First-principles data

* MgPbSe2 in P3m1: PET-OMat-S (machine-learned potential) (remark: doubtful: the cell is unstable against strain in DFT) elastic tensor component C11 43.38 GPa, elastic tensor component C12 24.01 GPa, elastic tensor component C13 26.21 GPa, elastic tensor component C33 51.05 GPa, elastic tensor component C44 -5.38 GPa